Within r2SCAN+rVV10, an F atom (bonded to Mo; F-Mo 1.85 Å) of intact adsorbed MoF6 on bare, unpassivated (0001) surface of the α polymorph of Al2O3 (adsorbed at an areal density of 0.73/nm²) (remark: partly dissociated, with a bond stretched by over 18%; at best metastable, as a reacted form is lower; a bond of the surface opens) is found to have a z coordinate relative to the highest non-hydrogen atom of the slab without adsorbate of 4.1 Å.

Within r2SCAN+rVV10, an F atom (in F5W; bonded to W, and to Ru of the surface; F-W 1.97 Å, F-surface Ru 2.21 Å; one of 2 alike) of the adsorbed product of the step WF6 → WF5* + F* on clean Ru(0001) (adsorbed at an areal density of 0.99/nm²) (remark: the product may have lower forms) is found to have a z coordinate relative to the highest non-hydrogen atom of the slab without adsorbate of 2.2 Å.

An F atom (bonded to C, and to Mo of the surface; F-C 1.45 Å, F-surface Mo 2.34 Å; one of 2 alike) of intact adsorbed hexafluorobutadiene on clean Mo(110) (adsorbed at an areal density of 0.89/nm²) was studied in r2SCAN+rVV10 (remark: at best metastable, as a reacted form is lower), where its z coordinate relative to the highest non-hydrogen atom of the slab without adsorbate equals 2.3 Å.

A Cl atom (bonded to Zr; Cl-Zr 2.34 Å; one of 2 alike) of intact adsorbed ZrCl4 on a-SiO2 (4.1 Si-CH3/nm²) (adsorbed at an areal density of 0.69/nm²) was studied in r2SCAN+rVV10 (remark: one small patch, and a learned potential made the glass; at best metastable, as a reacted form is lower), where its z coordinate relative to the highest non-hydrogen atom of the slab without adsorbate equals 2.0 Å.

Within r2SCAN+rVV10, an N atom (bonded to 2 C and Ti; N-C 1.45 Å, N-Ti 1.99 Å) of intact adsorbed Ti(NMe2)4 on clean RuAl(110) (adsorbed at an areal density of 1.00/nm²) is found to have a z coordinate relative to the highest non-hydrogen atom of the slab without adsorbate of 4.7 Å.

Within r2SCAN+rVV10, an F atom (bonded to C; F-C 1.35 Å; one of 2 alike) of intact adsorbed hexafluorobutadiene on clean (001) face of TiSi2 in the C54 structure (adsorbed at an areal density of 0.64/nm²) (remark: the thin slab distorts; the surface is metastable, as it has a lower form; at best metastable, as a reacted form is lower) is found to have a z coordinate relative to the highest non-hydrogen atom of the slab without adsorbate of 2.9 Å.

A Mo atom (bonded to 2 O and 2 Cl, and to 2 O of the surface) of intact adsorbed MoO2Cl2 on bare amorphous InGaZnO4 (coverage 0.86 per nm²) was studied in r2SCAN+rVV10 (remark: one small patch, and a learned potential made the glass; partly dissociated, with a bond stretched by over 18%; at best metastable, as a reacted form is lower), where its z coordinate relative to the highest non-hydrogen atom of the slab without adsorbate equals 0.5 Å.

An O atom (in C8H10O2Ru; bonded to C, and to Ti of the surface; O-C 1.20 Å, O-surface Ti 2.22 Å) of the adsorbed product of the step Ru(dmbd)(CO)3 → Ru(dmbd)(CO)2* + CO* (dmbd = 2,3-dimethylbutadiene) on clean TiN(100) (adsorbed at an areal density of 0.86/nm²) was studied in r2SCAN+rVV10 (remark: the product may have lower forms), where its z coordinate relative to the highest non-hydrogen atom of the slab without adsorbate equals 2.2 Å.